Simulation summary

Within hybrid DFT (HSE06), a Sr–Ti defect pair (Sr$_{\mathrm{Hf}}$–Ti$_{\mathrm{Hf}}$) in ferroelectric orthorhombic HfO$_2$ (lowest-energy structure taken separately for each charge) (remark: the pair may not be bound; not checked against measurements) is found to have a transition level above valence band (-3/-4) of 5.70 eV, a pressure coefficient of the transition level's height above the valence band (-3/-4) of 27 meV/GPa and a pressure coefficient of the transition level's depth below the conduction band (-3/-4) of -19 meV/GPa.
the reaction HCOOH* → HCOO* + H* on Mo(110) precovered with 2.9 (CH3)3CN per nm² (1.75 nm² cell) was studied in rev-vdW-DF2 (remark: this method missed its lab check on clean surfaces' barriers; the clean surface's cell may differ in width), where its energy of the transition state less that on the clean surface, both relative to the gas equals 0.21 eV.
Within PBEsol at r2SCAN's lattice, a La–N defect pair (La$_{\mathrm{Hf}}$–N$_{\mathrm{O}}$) in HfSiO$_4$ (I4$_1$/amd) (charge 0, Cs symmetry, local vibrational mode: the only one, mainly a stretch of Si-N, in a phonon gap) (remark: its lab check passed, but had no case like this) is found to have a harmonic wavenumber of 847 cm-1.
Within DFT (r2SCAN), an O atom (bonded to 2 Ga and 1 Zn; 2.78 Å from the defect) at an O vacancy holding one H (charge +1; as H on metal; the missing O was bonded to 2 Ga and 1 Zn; nearest metals Zn at 1.9 Å, Ga at 2.0 Å, Ga at 3.1 Å, Zn at 3.3 Å and Zn at 3.5 Å) in a-Ga-Zn-O (cation ratio Ga:Zn = 1:1) (remark: not checked against measurements; a learned potential made the glass; without the cell's charged background, about 0.2 eV higher per unit of positive charge; with the core hole its sign may differ) is found to have an initial-state O 1s binding-energy shift (relative to its element's mean in the defect-free film) of 0.56 eV and an initial-state O 1s binding-energy shift (relative to the same atom without the defect) of 0.01 eV.
SiMe3Cl adsorbed on AlN(0001), with three F for every four top Al atoms (molecular adsorption, coverage 1.00 nm⁻²) was studied in r2SCAN+rVV10 (remark: the slab has an unscreened polarization field; at best metastable, as a reacted form is lower in r2SCAN+rVV10; a bond of the surface opens), where its deformation energy of the surface equals 1.59 eV, its deformation energy of the adsorbate equals 0.61 eV, its interaction energy of the deformed adsorbate and surface equals -4.06 eV and its nonlocal dispersion term of the adsorption energy equals -0.52 eV.
the CH$_3$CH* → CH$_2$CH* + H* step on Al-terminated D0₂₃-ZrAl$_3$(110) was studied in harmonic transition-state theory on optB88-vdW//rev-vdW-DF2 (remark: the same calculation in rev-vdW-DF2 missed its lab check on barriers), where its log10 of the forward rate constant in s⁻¹ (200 °C) equals 0.1, its log10 of the forward rate constant in s⁻¹ (300 °C) equals 2.3, its log10 of the forward rate constant in s⁻¹ (400 °C) equals 3.8 and its log10 of the backward rate constant in s⁻¹ (300 °C, per site at unit coverages) equals 5.8.
An Al–Y defect pair (Al$_{\mathrm{Zr}}$–Y$_{\mathrm{Zr}}$) in monoclinic ZrO$_2$ (P2$_1$/c) (charge -1, spin 1/2, about C1 symmetry, nucleus: Zr with 7 O at 2.03 to 2.35 Å, 2.17 Å from the atom with the most spin) was studied in DD-PBE0 on HSE06 geometries (remark: this charge is never the stable one; the isotropic part is numerically unsure by about 3 MHz; the isotropic part lacks core polarization), where its isotropic ⁹¹Zr hyperfine coupling a equals 12.1 MHz.
dissociation of adsorbed Al(C$_2$H$_5$)Cl into adsorbed AlCl and C$_2$H$_5$ on the (101) surface of θ-CuAl$_2$, Al/Cu-terminated was studied in rev-vdW-DF2 (remark: this method puts whole depositions too far uphill), where its reaction energy (each species adsorbed separately) equals 0.08 eV.
A Na-on-In substitution (Na$_{\mathrm{In}}$) in InAl$_3$As$_4$ (P$\bar{4}$3m) (alloy with an ordered atomic arrangement) was studied in DFT (r2SCAN), where its distance from the Na atom to its nearest neighbour, As (charge 0) equals 2.71 Å, its displacement of the Na atom from the lattice site (charge 0) equals 0.24 Å, its distance from the Na atom to its nearest neighbour, As (charge -1) equals 2.66 Å, its displacement of the Na atom from the lattice site (charge -1) equals 0.21 Å, its distance from the Na atom to its nearest neighbour, As (charge -2) equals 2.64 Å and its displacement of the Na atom from the lattice site (charge -2) equals 0.02 Å.
Within rev-vdW-DF2//r2SCAN+rVV10, the etch step (*Ge)(*GeH)2GeF + HF(g) + NH3(g) → (*GeH)2GeF2 + *GeH + NH3(g) (HF breaking the Ge-Ge back bond, with NH3 as the proton's relay) on H-terminated Ge(110) (one H per surface Ge atom) (1.36 nm² supercell) (remark: r2SCAN+rVV10 missed its lab check on barriers; a higher saddle may lie on the way; a lower path may exist; the saddle covers only a later part of the step) is found to have an activation barrier (from the adsorbed state) of 1.58 eV and a transition-state energy (relative to the separated reactants) of 0.54 eV.
The reaction O-H* + TiCp(NMe2)3 → O-Ti(C5H5)(NMe2)2* + HNMe2 (first ligand exchange) on α-cristobalite SiO$_2$(101) surface with 4.9 single silanol groups/nm² (1.63 nm² surface cell) was studied in r2SCAN+rVV10 (remark: this method missed its lab check on barriers; a barrierless path may exist; a higher saddle may lie on the way; the saddle covers only a later part of the step; the saddle covers only part of the step), where its reverse barrier (from the adsorbed products) equals 0.26 eV.
the reaction 5 MoOCl4(g) + 26 SiH2I2(g) → Mo5Si3(s) + 5 SiCl4(g) + 13 SiI4(g) + 5 SiO(g) + 26 H2(g) was studied in ωB97M(2) with measured sublimation enthalpies and rev-vdW-DF2's formation energy of the solid (remark: the same calculation in ωB97M-V missed its lab check), where its reaction enthalpy at 298 K equals -14.93 eV.
the aqueous cleavage of the Si-Ge bond of SiH(OH)2-GeH3 (a cluster model of SiGe) by F⁻ with NH4⁺ (3 further explicit waters, etchant at 1 mol/L, its parts already together, associative path) was studied in ωB97M-V/SMD//B3LYP-D4 (remark: this method missed its lab check; the change with temperature is unreliable; ωB97M-V's barriers for Ge and SiGe are far above those from measured etch rates), where its Gibbs energy barrier at 80 °C (largest rise from the reactants or any minimum reached first) equals 41.5 kJ/mol and its log10 of the Eyring rate per bond in s⁻¹ (80 °C, 1 mol/L of preassociated etchant) equals 6.7.
Within r2SCAN-D4/SMD//B3LYP-D4, F⁻-mediated splitting of Si(OSiH$_3$)(OH)$_2$-OSiH$_3$ (SiO$_2$ model cluster) at its Si–O bond under aqueous conditions (A-type (associative) path, +1 explicit H2O, 1 M etchant) (remark: this method missed its lab check; with so few waters the separated reactants lie too high, so the etchant seems too reactive) is found to have a Gibbs energy of the reactant complex relative to the separated reactants (25 °C) of -26.9 kJ/mol, a Gibbs energy of the first transition state relative to the separated reactants (Si-F forms, 25 °C) of -2.3 kJ/mol, a Gibbs energy of the intermediate relative to the separated reactants (adduct, 25 °C) of -19.6 kJ/mol, a Gibbs energy of the second transition state relative to the separated reactants (Si-O breaks, 25 °C) of 19.5 kJ/mol and a Gibbs energy of the product complex relative to the separated reactants (25 °C) of -14.4 kJ/mol.
Within DFT (r2SCAN), a Ga atom (neighbours O at 1.85, 1.88 and 1.92 Å; H at 1.59 Å; nearest metal Ga at 3.16 Å; 1.59 Å from the defect) at an O vacancy holding one H (charge +1; as H on metal; the missing O was bonded to 2 Ga and 1 Zn; nearest metals Ga at 1.6 Å, Zn at 2.4 Å, Ga at 2.4 Å, Ga at 3.1 Å and Ga at 3.1 Å) in a-Ga-Zn-O (cation ratio Ga:Zn = 2:1) (remark: such values missed their lab check; a learned potential made the glass) is found to have a quadrupole coupling C_Q of ⁷¹Ga of 18.6 MHz and a field-gradient asymmetry η of 0.86.
Within TASK, W on Ga's site near the interface of amorphous Al2O3 on β-Ga2O3(-201) (at a depth of 0.3 Å inside the β-Ga$_2$O$_3$, measured from interface 1) (remark: one site in one model; shallow levels aren't counted) is found to have a stable charge with the Fermi level at the VBM of β-Ga2O3 of 3 e and a stable charge with the Fermi level at the CBM of β-Ga2O3 of 1 e.
The etch step (*Si)(*SiH)2Si• + IF5(g) → (*Si)(*SiH)2SiF + IF4(g) (the dangling bond taking F from IF5) on H-terminated Si(110) (one H per surface Si atom) (1.25 nm² supercell) was studied in RPBE//r2SCAN+rVV10 (remark: not checked against measurements; a state is metallic, and so sensitive to the k-mesh), where its reaction energy (from the separated reactants to the adsorbed products, before desorption) equals -2.19 eV and its desorption energy of the gaseous product equals 0.23 eV.
Mn diffusion by exchange with a vacancy in ZrC (Fm$\bar{3}$m) (substitutional on the C site, paired with V_C) was studied in DFT (r2SCAN), where its magnetic moment of Mn (in the lowest state) equals 2.99 μB, its relaxation volume (in the lowest state) equals 13.3 Å³, its shortest Mn-Zr distance (in the lowest state) equals 2.27 Å and its shortest Mn-C distance (in the lowest state) equals 2.39 Å.
An In atom (bonded to 6 O; to 5 O without the defect; 3.99 Å from the defect) at interstitial H (charge -1; as H on metal; nearest metals In at 1.8 Å, In at 2.0 Å, Ga at 2.4 Å, Ga at 3.3 Å and Ga at 3.6 Å) in a-In-Ga-O (cation ratio In:Ga = 2:1) was studied in LAK on r2SCAN geometries (remark: such values missed their lab check, which had only other elements; a learned potential made the glass; usually not the lowest form at this charge), where its quadrupole coupling C_Q of ¹¹⁵In equals 243 MHz.
Ti on Cd's site in zinc-blende CdTe (F-43m) (net spin 1 μB at charge +1 and 2 μB at charge 0) was studied in hybrid DFT (HSE06) (remark: such values missed their lab check), where its relaxation energy (charge +1, from the geometry of charge 0) equals 0.26 eV, its Huang Rhys factor (charge +1, from the geometry of charge 0) equals 18, its effective phonon energy (charge +1, along the +1/0 configuration coordinate) equals 14 meV, its relaxation energy (charge 0, from the geometry of charge +1) equals 0.26 eV, its Huang Rhys factor (charge 0, from the geometry of charge +1) equals 18 and its effective phonon energy (charge 0, along the +1/0 configuration coordinate) equals 14 meV.
the protonolysis reaction GeCl$_4$(g) + HN(CH$_3$)$_2$(g) → GeCl$_3$N(CH$_3$)$_2$(g) + HCl(g) was studied in ωB97M-V//ωB97X-D3(BJ), where its reaction enthalpy at 298 K equals 28.1 kJ/mol, its Gibbs energy of reaction at 100 °C and 1 bar equals 31.2 kJ/mol, its Gibbs energy of reaction at 200 °C and 1 bar equals 32.4 kJ/mol, its Gibbs energy of reaction at 300 °C and 1 bar equals 33.4 kJ/mol and its Gibbs energy of reaction at 400 °C and 1 bar equals 34.4 kJ/mol.
Within PBEsol on r2SCAN geometries, Ru migration by the vacancy mechanism in Ni2Al3 (P-3m1) (on Al's site, paired with a vacancy of Al) (remark: not checked against measurements; the host rearranges differently round the pair and the lone vacancy; in the lowest pair an atom of Ni has filled the Al vacancy and left its own site empty) is found to have a solute-vacancy binding energy (positive if they attract) of 0.45 eV.
Within CCSD(T) with a fixed core hole on r2SCAN+rVV10 geometries, a Cl atom (bonded to C; one of 4 alike) of gaseous carbon tetrachloride (CCl4) (molecule in isolation) is found to have a core-level Cl 2p3/2 binding-energy shift (relative to Cl bonded to H in gaseous HCl) of -0.36 eV.
Within rev-vdW-DF2, a bilayer of HfSSe (S-Hf-Se from the bottom) on SnS2 in AbC BcA stacking (sites lettered from the bottom, anions in capitals, strained to a common lattice) (remark: not checked against measurements) is found to have an electrostatic potential step (vacuum above minus below) of 72.8 mV, an interlayer shear mode of rigid layers of 12.9 cm-1 and an interlayer breathing mode of rigid layers of 30.9 cm-1.